According to r2SCAN meta-GGA, Na on Al's site in Ga7AlAs8 [F-43m] (an ordered alloy) has a distance from the Na atom to its nearest neighbour, As (charge 0) of 2.64 Å, a displacement of the Na atom from the lattice site (charge 0) of 0.47 Å, a distance from the Na atom to its nearest neighbour, As (charge -1) of 2.62 Å and a displacement of the Na atom from the lattice site (charge -1) of 0.48 Å.